Computed values

| Crystal | Space group | Functional | Result |
|---|---|---|---|
| Ta5Nb4Pd | P4/mmm | r²SCAN | bare plasma frequency ωpl 5.78 eV; root mean square (RMS) electron velocity on the Fermi surface 4.67 ×10⁵ m/s; ρ·λ 7.36 ×10⁻¹⁶ Ω m²; lowest free-carrier plasma energy 4.39 eV; ħω_p (max) 6.36 eV; resistivity scaling figure of merit ρλ for the best axis 6.03 ×10⁻¹⁶ Ω m² |
| La7Rh4Pt | Cm | r²SCAN | bare plasma frequency ωpl 2.63 eV; root mean square (RMS) electron velocity on the Fermi surface 3.36 ×10⁵ m/s; ρ·λ 25.8 ×10⁻¹⁶ Ω m²; lowest free-carrier plasma energy 2.46 eV; ħω_p (max) 2.87 eV; resistivity scaling figure of merit ρλ for the best axis 21.8 ×10⁻¹⁶ Ω m² |
| Sc2PdGa | Fm-3m | r²SCAN | bare plasma frequency ωpl 5.40 eV; root mean square (RMS) electron velocity on the Fermi surface 5.96 ×10⁵ m/s; ρ·λ 10.4 ×10⁻¹⁶ Ω m² |
| TiCuZnSn | Pmmm | r²SCAN | bare plasma frequency ωpl 4.39 eV; root mean square (RMS) electron velocity on the Fermi surface 5.42 ×10⁵ m/s; ρ·λ 14.9 ×10⁻¹⁶ Ω m²; lowest free-carrier plasma energy 4.01 eV; ħω_p (max) 4.73 eV; resistivity scaling figure of merit ρλ for the best axis 12.8 ×10⁻¹⁶ Ω m² |